[PBEsol] Ni3AgSn3 (space group Cm): V/N = 16.8 Å3/atom
[EAM (force field)] TaMo₆ (space group R3̄): V/N = 15.9 Å3/atom
[r2SCAN+D3(BJ)-ATM] Sc₂MoO₆ (space group P4₂/mnm), (001) surface plane, film 4.6 angstroms in thickness: electron affinity (EA) = 2.43 eV
[LDA] Au2Ga2Sn (space group P63/mmc), Al substituting for Ga, 1 in 12 (remark: doubtful: it includes the strain energy of another functional's geometry): energy of substitution = -0.37 eV
[LDA] ScCoBN (space group P4/nmm), (100) surface plane, film 6.6 angstroms in thickness: work function = 4.31 eV
[PBEsol] Na5AsO4Te (space group P4/nmm): enthalpy of formation = -1.48 eV/atom
[r2SCAN+D4] K4InBr5 (space group I4/m), (001) surface, 6.5 Å film: ionisation energy = 5.27 eV
[PBEsol] Zr₃RhN (space group Cmcm) (remark: without LO-TO splitting): top zone-centre optical mode = 489 cm-1
[PET-OMat-S (machine-learned potential)] TaV₂Rh₃Ni₆ (space group C2/m): GH = 107.0 GPa, Young's modulus (Voigt–Reuss–Hill average) = 276.2 GPa, highest zone-center phonon frequency of the computed cell = 258.7 cm-1, excess enthalpy over a mechanical mixture of P4/mmm VRhNi₂ and P4/mmm TaRhNi₂ = 9.206 meV per atom, Poisson's ratio from the Hill-averaged bulk and shear moduli = 0.290, longitudinal sound speed in the polycrystalline material = 5.881 km/s
[HLE17] ordered Sr₀.₅Ca₀.₅Ag (space group P4/mmm), (110) surface plane, film 8.0 angstroms in thickness: work function = 2.93 eV
[SOGGA] MgAgCu₂, (100) film, ~10 Å thick ({110} of the parent tetragonal lattice): work function = 3.95 eV
[PET-OMat-S (machine-learned potential)] ordered CoGe₁.₅Sn₀.₂₅Si₀.₂₅ (space group Cm): GH = 52.71 GPa, Young's modulus (Voigt–Reuss–Hill average) = 138.2 GPa, highest zone-center phonon frequency of the computed cell = 298.5 cm-1, excess enthalpy over a mechanical mixture of Aem2 Co₂Ge₃Si and Aem2 Co₂Ge₃Sn = 11.63 meV per atom, Poisson's ratio from the Hill-averaged bulk and shear moduli = 0.311, longitudinal sound speed in the polycrystalline material = 5.041 km/s
[HSE06] ThCo₉Si₂ (space group I4₁/amd), neutral V_Si, vs. pure elements, 24 atoms/cell (remark: doubtful: it includes the strain energy of another functional's geometry): ΔEf = 2.10 eV
[PET-MAD-S 1.6 (machine-learned potential)] Ta₂NbAl₂ (space group P4/mbm): enthalpy of formation = -0.27 eV/atom
[TASK] ZrPt2Se5Te (space group Cm), sheet, 3 layers: calculated electronic band gap = 0.66 eV
[r2SCAN+rVV10] YNi₂Zn₄ (space group I4/mmm), (101) surface plane, film 11.7 angstroms in thickness: DOS within ~0.2 eV of EF = 0.577 states/eV per atom
[HSE06] ordered Sn₀.₄Ge₀.₆S₀.₄Se₀.₆ (space group Cm), neutral Ge_Se (site 3 of 3), vs. pure elements, 30 atoms/cell (remark: doubtful: it includes the strain energy of another functional's geometry): ΔEf = 1.59 eV
[HSEsol] chalcopyrite CuAlSe2 (space group I-42d), Pd substituting for Al, 1 in 10: calculated largest energy gap near the Fermi level = 1.180 eV [expt.: undoped CuAlSe2 (I-42d): band gap 2.67 eV (direct)]
[MACE-MPA-0 (machine-learned potential)] rubidium magnesium trichloride (space group Pm3̄m), Sb_Mg, 1 in every 7 substituted: energy of substitution = 4.32 eV
[MS0] HgSbP (space group P3m1), Bi_Sb, 1 in every 9 substituted: DOS within ~0.4 eV of EF = 0.301 states/eV per atom
[r2SCAN+D3(BJ)] TiMoSe₄ (space group C2/m): DOS within ~0.4 eV of EF = 0.547 states/eV per atom
[PBEsol] Mg₇YZn₅ (space group Cm), neutral V_Zn (12-fold site), 26-atom host supercell: DOS within ~0.4 eV of EF = 0.416 states/eV per atom
[HISS] Hf₃SiO₈ (space group P4̄3m), Ge_Si, 1 in every 4 substituted: calculated largest energy gap near the Fermi level = 6.905 eV, calculated E_gap (HOMO-LUMO) = 6.905 eV
[PBEsol] moganite (silicon(IV) oxide) (space group C2/c), Zn_Si (site 2 of 2), 1 in every 18 substituted: total spin moment per cell = 2 μB, highest spin magnetic moment among all atomic sites = 0.330 μB
[PET-MAD-S 1.6 (machine-learned potential)] VTa₂NbC₄ (space group R3m): GH = 149.6 GPa, Young's modulus (Voigt–Reuss–Hill average) = 370.9 GPa, elastic stiffness coefficient c11 = 429.3 GPa, elastic stiffness coefficient c12 = 126.7 GPa, elastic stiffness coefficient c13 = 160.5 GPa, elastic stiffness coefficient c33 = 383.4 GPa
[r2SCAN+D3(BJ)] ZrNbSn2Te2Se6 (space group Pm): D_calc = 5.724 g/cm³, average distance from each atom to its closest neighbor = 2.664 Å, unit cell dimension a = 6.882 Å, b lattice parameter = 3.766 Å, cell parameter along the c axis = 12.88 Å, angle β between the conventional lattice vectors a and c = 90.32 deg
[SevenNet-l3i5 (machine-learned potential)] Sn2HgS3 (space group I4/mmm): wavenumber of the lowest-lying optical phonon at the Brillouin zone centre (negative if imaginary) = -83.16 cm-1
[HSE06] Lu2FeS4 (space group Fd-3m), Al substituting for Fe, 1 in 4: DOS within ~0.4 eV of EF = 0.151 states/eV per atom, DOS spin polarization near EF = -52.06 %, total spin moment per cell = 11.74 μB, highest spin magnetic moment among all atomic sites = 3.599 μB
[r2SCAN] Ga₅AlN₆ (space group Pmm2), Hg_Ga (site 1 of 3), 1 in every 20 substituted (remark: doubtful: the moment doesn't fit the electron count, so bands are partly filled on this k-mesh): total spin moment per cell = 0.778 μB, highest spin magnetic moment among all atomic sites = 0.170 μB
[r2SCAN+rVV10] ordered W₀.₂₅Mo₀.₇₅S₀.₂₅Se₁.₇₅ (space group P3m1), vanadium on the Mo site (site 1 of 3), 1 in every 12 substituted (remark: doubtful: the moment doesn't fit the electron count, so bands are partly filled on this k-mesh): total spin moment per cell = 0.750 μB, highest spin magnetic moment among all atomic sites = 0.607 μB
[PET-MAD-S 1.6 (machine-learned potential)] LaRhGa5 (space group P4/mmm), Zn substituting for Ga (12-fold site), 1 in 20: energy of substitution = 0.42 eV
[PBEsol] MgNiSi (space group I4/mmm), Al_Si, 1 in every 10 substituted: energy of substitution = 0.64 eV